First-principles data

When ZrSnO$_4$ (zirconium tin oxide) (#13) is calculated with r²SCAN, the theoretical density is 6.21 g/cm3, the energy above the convex hull of competing phases is 40 meV atom⁻¹ and the atomisation energy per atom is 6.15 eV per atom.

We ran r²SCAN+rVV10 on Zn$_3$Ti$_2$O$_7$ (zinc titanium oxide) (#36) and found that its theoretical density is 5.54 g/cm3, its energy above the convex hull of competing phases is 56 meV atom⁻¹ and its atomisation energy per atom is 5.36 eV per atom.

When zircon-type LuVO$_4$ is calculated with r²SCAN, the theoretical density is 6.30 g/cm3, the energy above the convex hull of competing phases is -195 meV atom⁻¹ and the atomisation energy per atom is 6.64 eV per atom. In the lab, it shows a density of 6.23 g/cm³ (zircon type).

We ran r²SCAN on LiSbO$_3$ (#52) and found that its theoretical density is 5.42 g/cm3, its energy above the convex hull of competing phases is -51 meV atom⁻¹ and its atomisation energy per atom is 4.38 eV per atom.

We ran r²SCAN+U on Mn$_2$Sn$_3$O$_8$ (manganese tin oxide) (#12) and found that its theoretical density is 5.83 g/cm3 and its energy above the convex hull of competing phases is 57 meV atom⁻¹.

When MnOs intermetallic (#51) is calculated with r²SCAN, the theoretical density is 15.15 g/cm3, the energy above the convex hull of competing phases is 48 meV atom⁻¹, the atomisation energy per atom is 5.73 eV per atom and the DOS at the Fermi level is 0.66 per eV per atom.

We ran r²SCAN+rVV10 on Rb4PbP2Se8 (Ibam) and found that its theoretical density is 4.48 g/cm3, its energy above the convex hull of competing phases is -9 meV atom⁻¹ and its atomisation energy per atom is 3.23 eV per atom. Experimentally, Rb4PbP2Se8 (orthorhombic) has a density of 4.39 g/cm³ (calculated from X-ray cell).

We ran r²SCAN+rVV10 on HgSn$_3$SbAs (#11) and found that its theoretical density is 7.90 g/cm3, its energy above the convex hull of competing phases is 69 meV atom⁻¹, its atomisation energy per atom is 2.80 eV per atom and its DOS at the Fermi level is 0.40 per eV per atom.

When Cr$_3$AlC$_2$ (chromium aluminum carbide) (#194) is calculated with r²SCAN, the theoretical density is 5.26 g/cm3, the energy above the convex hull of competing phases is 24 meV atom⁻¹, the atomisation energy per atom is 4.93 eV per atom and the DOS at the Fermi level is 0.59 per eV per atom.

We ran r²SCAN on Fe$_3$Co$_4$Al intermetallic (#123) and found that its theoretical density is 7.81 g/cm3, its energy above the convex hull of competing phases is -2 meV atom⁻¹, its atomisation energy per atom is 4.87 eV per atom and its DOS at the Fermi level is 0.18 per eV per atom.

We ran r²SCAN on YHfPt$_6$ intermetallic (#123) and found that its theoretical density is 17.93 g/cm3, its energy above the convex hull of competing phases is -4 meV atom⁻¹ and its DOS at the Fermi level is 0.41 per eV per atom.

When LaNi4As2 (P42/mnm) is calculated with r²SCAN, the theoretical density is 8.36 g/cm3, the energy above the convex hull of competing phases is 91 meV atom⁻¹, the atomisation energy per atom is 4.62 eV per atom and the DOS at the Fermi level is 0.82 per eV per atom.

We ran r²SCAN on LiVN$_2$ (lithium vanadium nitride) (#33) and found that its theoretical density is 3.19 g/cm3, its energy above the convex hull of competing phases is -1 meV atom⁻¹ and its atomisation energy per atom is 4.97 eV per atom.

When SrP$_3$ (strontium phosphide) (#12) is calculated with r²SCAN+rVV10, the theoretical density is 3.40 g/cm3, the energy above the convex hull of competing phases is -43 meV atom⁻¹ and the atomisation energy per atom is 3.95 eV per atom.

When Ga$_3$O$_3$N (#166) is calculated with r²SCAN, the theoretical density is 6.25 g/cm3, the energy above the convex hull of competing phases is 46 meV atom⁻¹ and the atomisation energy per atom is 4.71 eV per atom.

When Fe7Co (Im-3m) is calculated with r²SCAN+rVV10, the theoretical density is 8.14 g/cm3, the energy above the convex hull of competing phases is 7 meV atom⁻¹, the atomisation energy per atom is 4.99 eV per atom and the DOS at the Fermi level is 0.73 per eV per atom.

When PrRhBr (P-3m1) is calculated with r²SCAN, the theoretical density is 6.18 g/cm3, the energy above the convex hull of competing phases is -13 meV atom⁻¹ and the DOS at the Fermi level is 0.11 per eV per atom.

We ran r²SCAN on CsCl-type FeRh and found that its theoretical density is 9.84 g/cm3, its energy above the convex hull of competing phases is -33 meV atom⁻¹, its atomisation energy per atom is 5.29 eV per atom and its DOS at the Fermi level is 0.86 per eV per atom.

When Y2Fe5Ni3B2 (P6mm) is calculated with r²SCAN, the theoretical density is 7.03 g/cm3, the energy above the convex hull of competing phases is 21 meV atom⁻¹, the atomisation energy per atom is 5.11 eV per atom and the DOS at the Fermi level is 0.39 per eV per atom.

When r-TiAl$_2$ is calculated with r²SCAN, the theoretical density is 3.59 g/cm3, the energy above the convex hull of competing phases is -20 meV atom⁻¹, the atomisation energy per atom is 4.43 eV per atom and the DOS at the Fermi level is 0.33 per eV per atom. Experiment gives it a density of 3.512 g/cm³ (X-ray density).

We ran r²SCAN on Zr$_4$RhSi (zirconium rhodium silicide) (#124) and found that its theoretical density is 6.99 g/cm3, its energy above the convex hull of competing phases is 43 meV atom⁻¹, its atomisation energy per atom is 6.14 eV per atom and its DOS at the Fermi level is 0.89 per eV per atom.

We ran r²SCAN+U on BaV$_8$O$_{16}$ (barium vanadium oxide) (#2) and found that its theoretical density is 4.57 g/cm3 and its energy above the convex hull of competing phases is 5 meV atom⁻¹.

We ran r²SCAN on LiMg$_6$Ga intermetallic (#38) and found that its theoretical density is 2.23 g/cm3, its energy above the convex hull of competing phases is 50 meV atom⁻¹, its atomisation energy per atom is 1.89 eV per atom and its DOS at the Fermi level is 0.31 per eV per atom.

We ran r²SCAN+U on CuCrTeO$_6$ (#34) and found that its theoretical density is 6.07 g/cm3, its energy above the convex hull of competing phases is 47 meV atom⁻¹ and its DOS at the Fermi level is 0.09 per eV per atom.

We ran r²SCAN on CsW(PO$_4$)$_2$ (#12) and found that its theoretical density is 4.32 g/cm3, its energy above the convex hull of competing phases is 17 meV atom⁻¹ and its atomisation energy per atom is 5.53 eV per atom.

We ran r²SCAN on ZrGeO4 (I41/amd) and found that its theoretical density is 5.35 g/cm3, its energy above the convex hull of competing phases is 20 meV atom⁻¹ and its atomisation energy per atom is 6.27 eV per atom.

We ran r²SCAN on ThZnAsN (#129) and found that its theoretical density is 8.47 g/cm3, its energy above the convex hull of competing phases is -157 meV atom⁻¹ and its atomisation energy per atom is 5.07 eV per atom.

We ran GGA-PBEsol on Ti$_4$Zn$_2$O (titanium zinc oxide) (#12) and found that its theoretical density is 5.81 g/cm3, its energy above the convex hull of competing phases is 40 meV atom⁻¹ and its DOS at the Fermi level is 1.03 per eV per atom.

When Nb$_4$NiGe (niobium nickel germanide) (#124) is calculated with r²SCAN, the theoretical density is 8.52 g/cm3, the energy above the convex hull of competing phases is 38 meV atom⁻¹, the atomisation energy per atom is 6.01 eV per atom and the DOS at the Fermi level is 0.89 per eV per atom.

We ran r²SCAN+rVV10 on Bi$_3$Te (bismuth telluride) (#25) and found that its theoretical density is 9.29 g/cm3, its energy above the convex hull of competing phases is 93 meV atom⁻¹, its atomisation energy per atom is 2.56 eV per atom and its DOS at the Fermi level is 0.73 per eV per atom.

When LiPrIn$_2$ intermetallic (#63) is calculated with r²SCAN+rVV10, the theoretical density is 6.38 g/cm3, the energy above the convex hull of competing phases is -8 meV atom⁻¹ and the DOS at the Fermi level is 0.27 per eV per atom.

We ran r²SCAN+rVV10 on Ag$_2$BeSiTe$_4$ (#82) and found that its theoretical density is 5.74 g/cm3, its energy above the convex hull of competing phases is 4 meV atom⁻¹ and its atomisation energy per atom is 3.31 eV per atom.